Q: What does r2SCAN give for Ru3MnTa2 [P4/mmm]?
A: The electrons per atom (filled shells, Ta 5d) is 3.7, the band centre from the Fermi level (filled shells, Ta 5d) is -3.68 eV, the electrons per atom (filled shells, Mn 3d) is 5.5, the band centre from the Fermi level (filled shells, Mn 3d) is -2.83 eV, the electrons per atom (filled shells, Ru 4d) is 7.4 and the band centre from the Fermi level (filled shells, Ru 4d) is -3.20 eV.

Q: What does r2SCAN+U give for SrLaMnFeO6 [Cm]?
A: The electrons per atom (filled shells, La 5d) is 1.1, the band centre from the valence band top (filled shells, La 5d) is -3.04 eV, the electrons per atom (filled shells, La 4f) is 0.2, the band centre from the valence band top (filled shells, La 4f) is -2.14 eV, the electrons per atom (filled shells, Mn 3d) is 4.8 and the band centre from the valence band top (filled shells, Mn 3d) is -4.09 eV.

Q: What does r2SCAN give for V4W4Cr [I4/mmm]?
A: The electrons per atom (filled shells, V 3d) is 3.9, the band centre from the Fermi level (filled shells, V 3d) is -1.41 eV, the electrons per atom (filled shells, W 5d) is 5.0, the band centre from the Fermi level (filled shells, W 5d) is -2.47 eV, the electrons per atom (filled shells, Cr 3d) is 5.2 and the band centre from the Fermi level (filled shells, Cr 3d) is -1.99 eV.

Task: estimate the r2SCAN+rVV10 result for C11H9F3N4O2 [P-1].
Answer: electrons per atom (filled shells, C 2p) 2.6, band centre from the valence band top (filled shells, C 2p) -5.54 eV, electrons per atom (filled shells, H 1s) 0.6, band centre from the valence band top (filled shells, H 1s) -6.30 eV, electrons per atom (filled shells, O 2p) 4.4 and band centre from the valence band top (filled shells, O 2p) -4.11 eV

Task: estimate the r2SCAN result for Ag3PdBa3 [C2/m].
Answer: electrons per atom (filled shells, Ba 5p) 6.0, band centre from the Fermi level (filled shells, Ba 5p) -14.24 eV, electrons per atom (filled shells, Pd 4d) 9.7, band centre from the Fermi level (filled shells, Pd 4d) -2.37 eV, electrons per atom (filled shells, Ag 4d) 9.9 and band centre from the Fermi level (filled shells, Ag 4d) -4.91 eV

Q: What does r2SCAN give for ordered Hf0.75Zr0.25Mn2 [R3m]?
A: The electrons per atom (filled shells, Hf 5d) is 3.2, the band centre from the Fermi level (filled shells, Hf 5d) is -1.96 eV, the electrons per atom (filled shells, Zr 4d) is 3.3, the band centre from the Fermi level (filled shells, Zr 4d) is -1.88 eV, the electrons per atom (filled shells, Mn 3d) is 5.7 and the band centre from the Fermi level (filled shells, Mn 3d) is -2.81 eV.

Task: estimate the r2SCAN result for Ca4CuIn12 [Im-3m].
Answer: electrons per atom (filled shells, Cu 3d) 9.7, band centre from the Fermi level (filled shells, Cu 3d) -3.57 eV, electrons per atom (filled shells, In 5s) 1.3, band centre from the Fermi level (filled shells, In 5s) -5.22 eV, electrons per atom (filled shells, In 5p) 2.2 and band centre from the Fermi level (filled shells, In 5p) -2.79 eV

Task: estimate the r2SCAN+rVV10 result for C10H16O2 [P21].
Answer: electrons per atom (filled shells, C 2p) 2.9, band centre from the valence band top (filled shells, C 2p) -4.32 eV, electrons per atom (filled shells, H 1s) 0.7, band centre from the valence band top (filled shells, H 1s) -4.88 eV, electrons per atom (filled shells, O 2p) 4.6 and band centre from the valence band top (filled shells, O 2p) -3.19 eV

Q: What does r2SCAN give for ErCuW2O8 [P-1]?
A: The electrons per atom (filled shells, Er 5d) is 1.1, the band centre from the valence band top (filled shells, Er 5d) is -5.58 eV, the electrons per atom (filled shells, Cu 3d) is 9.6, the band centre from the valence band top (filled shells, Cu 3d) is -0.83 eV, the electrons per atom (filled shells, W 5d) is 3.1 and the band centre from the valence band top (filled shells, W 5d) is -6.50 eV.

Task: estimate the r2SCAN result for ZrSc2La [P4/mmm].
Answer: electrons per atom (filled shells, La 5d) 2.7, band centre from the Fermi level (filled shells, La 5d) -0.98 eV, electrons per atom (filled shells, La 4f) 0.1, band centre from the Fermi level (filled shells, La 4f) -0.53 eV, electrons per atom (filled shells, Sc 3d) 1.7 and band centre from the Fermi level (filled shells, Sc 3d) -0.83 eV

Q: What does r2SCAN give for NaOCN [R3m]?
A: The electrons per atom (filled shells, C 2p) is 1.9, the band centre from the valence band top (filled shells, C 2p) is -4.38 eV, the electrons per atom (filled shells, O 2p) is 4.7, the band centre from the valence band top (filled shells, O 2p) is -4.05 eV, the electrons per atom (filled shells, N 2p) is 3.9 and the band centre from the valence band top (filled shells, N 2p) is -1.86 eV.

Task: estimate the r2SCAN result for Ru2CoScC [P4/mmm].
Answer: electrons per atom (filled shells, Sc 3d) 1.8, band centre from the Fermi level (filled shells, Sc 3d) -2.39 eV, electrons per atom (filled shells, Co 3d) 7.6, band centre from the Fermi level (filled shells, Co 3d) -2.47 eV, electrons per atom (filled shells, Ru 4d) 7.2 and band centre from the Fermi level (filled shells, Ru 4d) -2.57 eV

Q: What does r2SCAN give for ScFe3Rh4 [P4/mmm]?
A: The electrons per atom (filled shells, Sc 3d) is 1.9, the band centre from the Fermi level (filled shells, Sc 3d) is -3.19 eV, the electrons per atom (filled shells, Fe 3d) is 6.4, the band centre from the Fermi level (filled shells, Fe 3d) is -4.14 eV, the electrons per atom (filled shells, Rh 4d) is 8.4 and the band centre from the Fermi level (filled shells, Rh 4d) is -3.26 eV.

Task: estimate the r2SCAN result for U2PaO8 [Pmma].
Answer: electrons per atom (filled shells, Pa 6d) 1.5, band centre from the valence band top (filled shells, Pa 6d) -4.68 eV, electrons per atom (filled shells, Pa 5f) 1.4, band centre from the valence band top (filled shells, Pa 5f) -3.41 eV, electrons per atom (filled shells, U 6d) 1.5 and band centre from the valence band top (filled shells, U 6d) -4.75 eV

Q: What does r2SCAN give for Hf3N2 [R3m]?
A: The electrons per atom (filled shells, Hf 5d) is 2.6, the band centre from the Fermi level (filled shells, Hf 5d) is -2.90 eV, the electrons per atom (filled shells, N 2p) is 4.1 and the band centre from the Fermi level (filled shells, N 2p) is -5.32 eV.

Task: estimate the r2SCAN+rVV10 result for LaLiSe2 [R-3m].
Answer: electrons per atom (filled shells, La 5d) 1.8, electrons per atom (filled shells, La 4f) 0.2, band centre from the valence band top (filled shells, La 4f) -0.96 eV, electrons per atom (filled shells, Se 4p) 4.8 and band centre from the valence band top (filled shells, Se 4p) -1.51 eV

Q: What does r2SCAN+rVV10 give for C18H12Br2S4 [P21/c]?
A: The electrons per atom (filled shells, C 2p) is 3.1, the electrons per atom (filled shells, H 1s) is 0.6, the band centre from the valence band top (filled shells, H 1s) is -6.43 eV, the electrons per atom (filled shells, S 3p) is 3.9, the band centre from the valence band top (filled shells, S 3p) is -4.50 eV and the electrons per atom (filled shells, Br 4p) is 5.0.

Q: What does r2SCAN give for MgCsH3 [Pmmn]?
A: The electrons per atom (filled shells, Cs 5p) is 6.0, the band centre from the valence band top (filled shells, Cs 5p) is -7.86 eV, the electrons per atom (filled shells, H 1s) is 1.7 and the band centre from the valence band top (filled shells, H 1s) is -1.69 eV.

Task: estimate the r2SCAN result for Ru4Ta3Mg [I4/mmm].
Answer: electrons per atom (filled shells, Ta 5d) 3.8, band centre from the Fermi level (filled shells, Ta 5d) -3.80 eV, electrons per atom (filled shells, Ru 4d) 7.4 and band centre from the Fermi level (filled shells, Ru 4d) -3.55 eV

Task: estimate the r2SCAN result for GaIn5Pd6 [Cmmm].
Answer: electrons per atom (filled shells, Ga 4s) 1.1, band centre from the Fermi level (filled shells, Ga 4s) -7.45 eV, electrons per atom (filled shells, Ga 4p) 2.1 and band centre from the Fermi level (filled shells, Ga 4p) -4.00 eV

Task: estimate the r2SCAN+U result for MnNa2GeO4 [Pc].
Answer: electrons per atom (filled shells, O 2p) 5.2 and band centre from the valence band top (filled shells, O 2p) -2.85 eV

Q: What does r2SCAN+rVV10 give for Al2Bi2Ag2S3Cl8 [P-62c]?
A: The electrons per atom (filled shells, S 3p) is 4.7, the band centre from the valence band top (filled shells, S 3p) is -3.14 eV, the electrons per atom (filled shells, Cl 3p) is 5.5 and the band centre from the valence band top (filled shells, Cl 3p) is -3.35 eV.

Q: What does r2SCAN give for Ti8Ge2Sb [C2/m]?
A: The electrons per atom (filled shells, Sb 5s) is 1.5, the band centre from the Fermi level (filled shells, Sb 5s) is -10.71 eV, the electrons per atom (filled shells, Sb 5p) is 3.8 and the band centre from the Fermi level (filled shells, Sb 5p) is -4.17 eV.

Q: What does r2SCAN give for Li2NaSbCl6 [R3]?
A: The electrons per atom (filled shells, Sb 5s) is 1.9, the band centre from the valence band top (filled shells, Sb 5s) is -6.91 eV, the electrons per atom (filled shells, Sb 5p) is 1.9, the electrons per atom (filled shells, Cl 3p) is 5.6 and the band centre from the valence band top (filled shells, Cl 3p) is -2.09 eV.

Task: estimate the r2SCAN result for ordered LaIr2Sn1.5Ge0.5 [P-4m2].
Answer: electrons per atom (filled shells, Sn 5s) 1.3, band centre from the Fermi level (filled shells, Sn 5s) -8.11 eV, electrons per atom (filled shells, Sn 5p) 2.6, band centre from the Fermi level (filled shells, Sn 5p) -3.49 eV, electrons per atom (filled shells, Ge 4s) 1.4 and band centre from the Fermi level (filled shells, Ge 4s) -8.89 eV

Q: What does r2SCAN+rVV10 give for Y5Sb4Se [I4/mmm]?
A: The electrons per atom (filled shells, Se 4p) is 4.7 and the band centre from the Fermi level (filled shells, Se 4p) is -4.73 eV.

Q: What does r2SCAN give for Co2LaGe [P63/mmc]?
A: The electrons per atom (filled shells, Ge 4s) is 1.4, the band centre from the Fermi level (filled shells, Ge 4s) is -9.74 eV, the electrons per atom (filled shells, Ge 4p) is 3.3 and the band centre from the Fermi level (filled shells, Ge 4p) is -3.59 eV.

Q: What does r2SCAN give for Pd2NiCa2 [Immm]?
A: The electrons per atom (filled shells, Ni 3d) is 9.0, the band centre from the Fermi level (filled shells, Ni 3d) is -1.08 eV, the electrons per atom (filled shells, Pd 4d) is 9.6 and the band centre from the Fermi level (filled shells, Pd 4d) is -3.08 eV.

Task: estimate the r2SCAN result for ordered Ge0.4375Si0.5625 [P1].
Answer: electrons per atom (filled shells, Ge 4s) 1.3, band centre from the valence band top (filled shells, Ge 4s) -9.33 eV, electrons per atom (filled shells, Ge 4p) 2.8, band centre from the valence band top (filled shells, Ge 4p) -3.66 eV, electrons per atom (filled shells, Si 3p) 2.7 and band centre from the valence band top (filled shells, Si 3p) -3.85 eV

Task: estimate the r2SCAN+rVV10 result for TmAgTe2 [P-3m1].
Answer: electrons per atom (filled shells, Ag 4d) 9.9, band centre from the valence band top (filled shells, Ag 4d) -4.15 eV, electrons per atom (filled shells, Tm 5d) 2.0, electrons per atom (filled shells, Te 5s) 1.7, band centre from the valence band top (filled shells, Te 5s) -11.21 eV and electrons per atom (filled shells, Te 5p) 4.6

Q: What does r2SCAN give for Ba3Ni(CN)3 [P63/m]?
A: The electrons per atom (filled shells, N 2p) is 3.9 and the band centre from the Fermi level (filled shells, N 2p) is -6.40 eV.

Task: estimate the r2SCAN+U+rVV10 result for nissonite (Cu2Mg2(PO4)2(OH)2·5H2O).
Answer: electrons per atom (filled shells, O 2p) 5.1 and band centre from the valence band top (filled shells, O 2p) -3.19 eV